Calculated properties

At the r²SCAN level, a neutral Ni-on-Ag antisite (Ni_Ag) in Ni3AgAl4 [P4/mmm, tetragonal] (32-atom host supercell) shows a mean radial displacement of the defect's first coordination shell (positive outward) of -0.072 angstrom and a maximum atomic displacement in the host lattice of 0.132 angstrom.
At the r²SCAN level, a neutral Al monovacancy (V_Al) in LaScAl2 [Fm-3m, cubic] (64-atom host supercell) shows a mean radial displacement of the defect's first coordination shell (positive outward) of -0.074 angstrom and a maximum atomic displacement in the host lattice of 0.274 angstrom.
According to r²SCAN, a neutral Mg monovacancy (V_Mg) in Mg4IrCu3 [P4/mmm, tetragonal] (32-atom host supercell) has a mean radial displacement of the defect's first coordination shell (positive outward) of -0.206 angstrom and a maximum atomic displacement in the host lattice of 1.433 angstrom.
According to r²SCAN, a neutral Na monovacancy (V_Na) in CsNa2As [Pmmn, orthorhombic] (32-atom host supercell) has a mean radial displacement of the defect's first coordination shell (positive outward) of -0.209 angstrom and a maximum atomic displacement in the host lattice of 0.753 angstrom.
At the r²SCAN level, a neutral Zn vacancy in YIrZn4 [F-43m] (24-atom cell) shows a mean radial displacement of the defect's first coordination shell (positive outward) of -0.097 angstrom and a maximum atomic displacement in the host lattice of 0.117 angstrom.
According to r²SCAN, a neutral Br monovacancy (V_Br) (site 2 of 3) in NaGaBr4 [Pnma, orthorhombic] (24-atom host supercell) has a mean radial displacement of the defect's first coordination shell (positive outward) of -0.253 angstrom and a maximum atomic displacement in the host lattice of 0.335 angstrom.
At the r²SCAN level, a neutral Rh monovacancy (V_Rh) in LiRhGa2 [Fm-3m, cubic] (64-atom host supercell) shows a mean radial displacement of the defect's first coordination shell (positive outward) of -0.091 angstrom and a maximum atomic displacement in the host lattice of 0.099 angstrom.
At the r²SCAN level, a neutral Zn-on-Al antisite (Zn_Al) (site 1 of 3) in Ba2MgZn3Al4 [P-4m2, tetragonal] (30-atom host supercell) shows a mean radial displacement of the defect's first coordination shell (positive outward) of 0.001 angstrom and a maximum atomic displacement in the host lattice of 0.058 angstrom.
According to r²SCAN, a neutral Zr vacancy (6-fold site) in Zr5TaGe4 [P4/m] (30-atom cell) has a mean radial displacement of the defect's first coordination shell (positive outward) of -0.058 angstrom and a maximum atomic displacement in the host lattice of 0.138 angstrom.
According to r²SCAN, a neutral Ag monovacancy (V_Ag) (site 1 of 3) in MgY4Ag5 [P4/mmm, tetragonal] (40-atom host supercell) has a mean radial displacement of the defect's first coordination shell (positive outward) of -0.040 angstrom and a maximum atomic displacement in the host lattice of 0.112 angstrom.
At the r²SCAN level, a neutral Hf vacancy in Mg3HfPd4 [P4/mmm] (32-atom cell) shows a mean radial displacement of the defect's first coordination shell (positive outward) of 0.011 angstrom and a maximum atomic displacement in the host lattice of 0.119 angstrom.
At the r²SCAN level, a neutral Se-on-Na antisite in NaAlSe2 [C2/m] (48-atom cell) shows a mean radial displacement of the defect's first coordination shell (positive outward) of -0.052 angstrom and a maximum atomic displacement in the host lattice of 0.736 angstrom.
At the r²SCAN level, a neutral B monovacancy (V_B) (site 3 of 3) in Ga3Al2B3P8 [P222, orthorhombic] (32-atom host supercell) shows a mean radial displacement of the defect's first coordination shell (positive outward) of -0.019 angstrom and a maximum atomic displacement in the host lattice of 0.070 angstrom.
At the r²SCAN level, a neutral Au monovacancy (V_Au) in Na3AuIn2 [Fd-3m, cubic] (24-atom host supercell) shows a mean radial displacement of the defect's first coordination shell (positive outward) of -0.033 angstrom and a maximum atomic displacement in the host lattice of 0.052 angstrom.
At the r²SCAN level, a neutral N monovacancy (V_N) (5-fold site) in LaTaN2O [Pmc21, orthorhombic] (40-atom host supercell) shows a mean radial displacement of the defect's first coordination shell (positive outward) of 0.083 angstrom and a maximum atomic displacement in the host lattice of 0.276 angstrom.
According to r²SCAN, a neutral Zr vacancy (site 4 of 5) in ScZr12Al3 [P4/mmm] (32-atom cell) has a mean radial displacement of the defect's first coordination shell (positive outward) of -0.021 angstrom and a maximum atomic displacement in the host lattice of 0.235 angstrom.
According to r²SCAN, a neutral F vacancy (site 1 of 3) in CuZnF5 [C2/c] (28-atom cell) (remark: not the ground state) has a mean radial displacement of the defect's first coordination shell (positive outward) of -0.027 angstrom and a maximum atomic displacement in the host lattice of 0.385 angstrom.
According to r²SCAN, a neutral As monovacancy (V_As) (site 6 of 6) in Al7As6Sb [R3m, rhombohedral] (42-atom host supercell) has a mean radial displacement of the defect's first coordination shell (positive outward) of -0.448 angstrom and a maximum atomic displacement in the host lattice of 1.252 angstrom.
According to r²SCAN, a neutral Pd monovacancy (V_Pd) (site 2 of 3) in Sr2Pd4GeBi3 [P-4m2, tetragonal] (30-atom host supercell) has a mean radial displacement of the defect's first coordination shell (positive outward) of -0.096 angstrom and a maximum atomic displacement in the host lattice of 0.102 angstrom.
At the r²SCAN level, a neutral Ge monovacancy (V_Ge) (5-fold site) in Sr2MgIr4Ge3 [P-4m2, tetragonal] (30-atom host supercell) shows a mean radial displacement of the defect's first coordination shell (positive outward) of -0.018 angstrom and a maximum atomic displacement in the host lattice of 0.273 angstrom.
According to r²SCAN, a neutral Sn-on-Ga antisite (Sn_Ga) in In2Ga2SnO8 [C2/m, monoclinic] (39-atom host supercell) has a mean radial displacement of the defect's first coordination shell (positive outward) of 0.055 angstrom and a maximum atomic displacement in the host lattice of 0.153 angstrom.
According to r²SCAN, a neutral Ta monovacancy (v_Ta) in Ta3V3Rh2 [R32, rhombohedral] (32-atom host supercell) has a mean radial displacement of the defect's first coordination shell (positive outward) of -0.037 angstrom and a maximum atomic displacement in the host lattice of 0.174 angstrom.
At the r²SCAN level, a neutral Hf monovacancy (v_Hf) in HfZrV4 [F-43m, cubic] (24-atom host supercell) shows a mean radial displacement of the defect's first coordination shell (positive outward) of 0.109 angstrom and a maximum atomic displacement in the host lattice of 0.210 angstrom.
At the HSE06 level, a neutral Si vacancy (site 5 of 5) in GeSi5 [P-6m2] (48-atom cell) (remark: doubtful: the cell, or its vacuum, may be too small for this result) shows a mean radial displacement of the defect's first coordination shell (positive outward) of 0.199 angstrom and a maximum atomic displacement in the host lattice of 0.864 angstrom.